Calculated properties

At the HSE06 hybrid DFT level, K3TaSe3S (#8) shows a computed band gap of 3.35 eV.
At the GGA-PBEsol level, Pt2AgGa (#123) shows a bulk modulus of 191 GPa.
According to GGA-PBEsol, InAlSe3 (#161) (remark: doubtful: the gap is so narrow that the bands may be inverted) has a mean electron mass of 0.05 electron masses.
According to SevenNet-l3i5+D3(BJ) (machine-learned potential), KRbPdO2 (C2/m) has an energy of formation of -1.06 eV per atom.
According to HISS, L12 NbRu3 has a volume of 14.1 Å³ per atom.
According to r2SCAN meta-GGA, InTaSe4 (#13) (-1% uniaxial strain along [100]) has a lattice constant a of 5.910 Å, a lattice constant b of 7.712 Å, a lattice constant c of 6.551 Å, a density of 6.811 g/cm³, a mean distance to the nearest neighbour of 2.558 Å and a shortest distance from In to its first shell of neighbours of 2.671 Å.
According to DFT-LDA, AsSbOS2 (#129) has a density of states within about 0.2 eV of the Fermi level of 0.040 states/eV per atom.
According to WC, Hf2N (#164) has a density of states within about 0.2 eV of the Fermi level of 0.812 states/eV per atom and a mean Fermi velocity of 3.057 10⁵ m/s.